{"formula": "aqueous [Pt(NH3)(OH)4(H2O)]", "case": "octahedral, singlet", "xc": "B3LYP-D4/C-PCM with no outer waters", "platinum–ammonia bond length [Å]": 2.071, "shortest platinum–hydroxide bond length [Å]": 1.966, "longest Pt–O(hydroxo) distance [Å]": 2.018, "r(Pt–O_water) [Å]": 2.111}